RPBE predicts that diffusion of the Si vacancy along the coincidence interface of tetragonal MoSi2(110) with Si-terminated 3C-SiC(111) (matched at 4:9 surface cells, rotated by 0.1°, SiC strained by -2% and -2.3%) (remark: the same calculation in r2SCAN missed its lab check; an idealized interface) has a segregation energy relative to the same defect in bulk MoSi$_2$ (negative = favourable) of -0.94 eV. r2SCAN+rVV10 predicts that a freestanding (101)-oriented nonpolar Pbcn ZrO$_2$ thin film with a thickness of 8 cation layers (indexed with a = 5.0 Å, b = 5.6 Å, c = 5.2 Å, coverage of 2 H$_2$O per 41 Å² on each surface) (remark: not checked against measurements; the Pbcn crystal isn't quite a minimum; it may have no barrier to the lower form; only metastable) has an avg. bond length (cation layer no. 1 from the surface, top/bottom avg.) of 2.095 Å, an avg. bond length (cation layer no. 2 from the surface, top/bottom avg.) of 2.140 Å, an avg. bond length (cation layer no. 3 from the surface, top/bottom avg.) of 2.106 Å and an avg. bond length (cation layer no. 4 from the surface, top/bottom avg.) of 2.099 Å. B3LYP-D4/C-PCM gives the second transition state in the aqueous cleavage of the Ge-O bond of Ge(OH)2F-OGe(OH)3 (a cluster model of GeO2) by HF with H3O⁺ (3 further explicit waters, etchant at 1 mol/L, its parts already together, associative path; at this point: H transfer) a Ge-O bond distance (bond to the leaving group) of 1.936 Å and an imag. freq. (abs. value) of 484 cm^-1. ωB97M-V/C-PCM//B3LYP-D4 predicts that the aqueous-phase reaction of H2O with SiF$_3$-Si(SiH$_3$)$_3$ (Si cluster model) that breaks the Si-Si bond (associative reaction in pure water with 3 more waters included explicitly) (remark: this method missed its lab check) has a free energy of the pre-reaction complex with respect to the isolated reactants at 25 °C of 24.5 kJ/mol, a first transition-state free energy with respect to infinitely separated reactants (silicon–oxygen bond formation and hydrogen transfer, 25 °C) of 54.1 kJ/mol, a Gibbs free energy of the first intermediate (adduct) relative to the separated reactants at 25 °C of 24.1 kJ/mol, a Gibbs free energy of TS2 (Si–Si bond cleavage) relative to the separated reactants at 25 °C of 90.4 kJ/mol, a G(INT2) − G(separated reactants) at 25 °C (bond broken, new group on the center) of 68.5 kJ/mol and a ΔG(separated reactants → TS3) at 25 °C with 3 H transfers in TS3 of 75.2 kJ/mol. r2SCAN ΔSCF predicts that a hydrogen interstitial in monoclinic ordered Hf$_{0.5}$Zr$_{0.5}$O$_2$ [Pc] (polar orthorhombic phase, Hf and Zr in alternate (001) planes, charge -1, atom: O with 2 Hf at 2.07 to 2.26 Å, 2 Zr at 2.13 to 2.49 Å and 2 O at 2.52 Å, 2.1 Å from the defect) (remark: such values missed their lab check) has an O 1s BE shift referenced to the same crystallographic site in the pristine host of -0.19 eV, an O 1s core-level shift with respect to the site-averaged pristine bulk value of -0.41 eV, an initial-state contribution to the O 1s core-level shift relative to the same site in the perfect crystal of -0.09 eV and a final-state contribution to the O 1s core-level shift relative to the same site in the perfect crystal of -0.10 eV. rev-vdW-DF2//r2SCAN+rVV10 predicts that HfCl4 adsorbed on fluorinated bixbyite In2O3(111), with 10.1 F per nm² (coverage 0.56 per nm², intact) (remark: not checked against measurements; one of several forms of this termination; a bond of the surface opens) has an energy of adsorption, negative when adsorption is favorable of -1.87 eV. rev-vdW-DF2 gives the splitting of surface-bound BH$_2$N(C(CH$_3$)(NCH$_3$))(CH$_3$) into surface-bound BHN(C(CH$_3$)(NCH$_3$))(CH$_3$) and one hydrogen adatom on the (111) face of copper (remark: not checked against measurements) a ΔE$_{rxn}$ (species adsorbed separately) of 0.43 eV. binary-encounter-Bethe (BEB) theory on Hartree-Fock orbitals with an ωB97M-V threshold gives gaseous WO (name: tungsten monoxide) (remark: not checked against measurements; Hartree-Fock's electronic state may differ from DFT's; a ground state's spin is unsure) a maximum total ionisation cross section by electron impact of 6.37 Å² and an electron energy E$_{max}$ at peak ionization cross section of 69 eV.